{"formula": "rutile SnO2", "sg": "P42/mnm", "case": "Ir on Sn's site, net spin 1 μB at charge +2 and 2 μB at charge +1", "xc": "HISS", "remark": "such values missed their lab check", "emission width at 0 K (electron capture at charge +2) [eV]": 0.53}
{"formula": "InGaZnO4", "sg": "#10", "case": "Hf_In-V_Ga associate, ordered cation arrangement, at the In site with 6 O nearest neighbours, mean distance 2.19 Å, net magnetization 3 μB in charge state +3 and 2 μB in charge state +2", "xc": "HISS", "remark": "the same atoms are lower as another defect; the spin is unsure; an unsure charge correction; such values missed their lab check", "emission width at 0 K (electron capture at charge +3) [eV]": 0.50}
{"formula": "wurtzite GaN", "sg": "P63mc", "case": "interstitial Ta, net spin 0 μB at charge +3 and 1 μB at charge +2", "xc": "DD-r2SCAN", "remark": "the same atoms are lower as another defect; such values missed their lab check", "emission width at 0 K (electron capture at charge +3) [eV]": 0.34, "emission width at 0 K (hole capture at charge +2) [eV]": 0.32}
{"formula": "ferroelectric orthorhombic HfO2", "case": "W_Hf defect, M_tot = 1 μ_B at q = -3, M_tot = 0 μ_B at q = -4", "xc": "DD-r2SCAN", "remark": "such values missed their lab check", "emission width at 0 K (hole capture at charge -4) [eV]": 0.41}
{"formula": "ordered Hf0.5Zr0.5O2", "sg": "#7", "case": "V_O-V_O associate, O site with Hf×2, Zr×2 at ⟨d⟩ = 2.19 Å plus O site with Hf×2, Zr×2 at ⟨d⟩ = 2.19 Å, spin moment 1 μB at q = +1, 0 μB at q = 0, metastable configuration for q = +1", "xc": "HSE", "remark": "the host also self-traps holes; such values missed their lab check", "emission width at 0 K (hole capture at charge 0) [eV]": 0.43}
{"formula": "hexagonal La2O3", "sg": "#164", "case": "O_i defect, M_tot = 1 μ_B at q = -1, M_tot = 0 μ_B at q = -2", "xc": "HSE", "remark": "one charge is never the lowest (negative U); such values missed their lab check", "emission width at 0 K (electron capture at charge -1) [eV]": 0.50}
{"formula": "zincblende GaAs", "case": "C_As-V_As associate, M_tot = 0 μ_B at q = +2, M_tot = 1 μ_B at q = +1", "xc": "DD-r2SCAN", "remark": "one charge is never the lowest (negative U); such values missed their lab check", "emission width at 0 K (electron capture at charge +2) [eV]": 0.11}
{"formula": "β-Ga2O3", "case": "F_O-V_Ga associate, mean bond lengths 1.84 Å to the 4 O neighbours of the Ga site and 1.91 Å to the 3 Ga neighbours of the O site, net magnetization 1 μB at charge -1 and 0 μB at charge -2, metastable configuration of charge -2", "xc": "HSE", "remark": "the host also self-traps holes; such values missed their lab check", "emission width at 0 K (hole capture at charge -2) [eV]": 0.54}
{"formula": "3C-GaP", "case": "Ag_Ga defect, M_tot = 3 μ_B at q = +1, M_tot = 2 μ_B at q = 0", "xc": "HISS", "remark": "the spin is unsure; such values missed their lab check", "emission width at 0 K (electron capture at charge +1) [eV]": 0.15}
{"formula": "c-BN", "case": "B_N defect, M_tot = 2 μ_B at q = 0, M_tot = 1 μ_B at q = -1", "xc": "HISS", "remark": "the spin is unsure; such values missed their lab check", "emission width at 0 K (electron capture at charge 0) [eV]": 0.77, "emission width at 0 K (hole capture at charge -1) [eV]": 0.72}
{"formula": "diamond cubic Si", "sg": "Fd-3m", "case": "As on Si's site next to Pt on Si's site, net spin 0 μB at charge +1 and 1 μB at charge 0", "xc": "HISS", "remark": "such values missed their lab check", "emission width at 0 K (electron capture at charge +1) [eV]": 0.12, "emission width at 0 K (hole capture at charge 0) [eV]": 0.13}
{"formula": "C", "sg": "#227", "case": "Tc_C defect, M_tot = 2 μ_B at q = +1, M_tot = 1 μ_B at q = 0", "xc": "r²SCAN", "remark": "such values missed their lab check", "emission width at 0 K (electron capture at charge +1) [eV]": 0.15, "emission width at 0 K (hole capture at charge 0) [eV]": 0.15}